DFT results

Within r²SCAN, vacant O site near the boundary between non-crystalline HfO$_2$ and non-crystalline In$_2$O$_3$ (3.7 Å inside amorphous In$_2$O$_3$ from interface 1, site with 3 bonds to In, E$_F$ set at E$_V$ of amorphous In$_2$O$_3$, exchange with O$_2$ molecules) (remark: one site in one model; not checked against measurements) is found to have a formation energy, charge state +1 of 2.33 eV and a formation energy, charge state 0 of 3.25 eV.